crystal  case  theory  valence band maximum below the vacuum level [eV]
3C-SiC(110)  d$_{slab}$ = 9.3 Å, hydrogen termination  PBEsol  5.0
rock-salt CaO(001)  d$_{slab}$ = 11.9 Å  PBEsol  4.1